Computed values

crystal	system	functional	remark	mean energy of the minority-spin Ce f level in the conduction band (above the valence band edge) [eV]	bottom of the minority-spin Ce f level in the conduction band (above the valence band edge) [eV]	top of the minority-spin Ce f level in the conduction band (above the valence band edge) [eV]	filling of the minority-spin Ce f level in the conduction band [%]	share on Ce of the minority-spin Ce f level in the conduction band [%]
Zn2SnO4 (P4122) with Ce at 3.1×10²¹ cm⁻³ on 12.5% of Zn sites	neutral dopant in a periodic supercell, site coordinated by 4 O, undoped r2SCAN lattice parameters, without SOC	LAK on r2SCAN geometries	not checked against measurements	5.93	5.28	7.43	0.0	76
MgZnO2 (Pmc21) with Ce on 12.5% of the Zn sites (2.6×10²¹ cm⁻³)	ordered alloy, periodic array of neutral dopants, at the undoped r2SCAN lattice, no spin-orbit coupling	TASK on r2SCAN geometries	not checked against measurements; its carriers are neither clearly free nor bound	6.82	5.95	9.43	0.0	82